## BiGaO₃ [R3c]
GGA-PBEsol results
computed lowest direct band-gap energy E_dir: 3.263 eV

## LuGa₂AlS₆ [R3]
HSE06@PBE results
computed lowest direct band-gap energy E_dir: 2.169 eV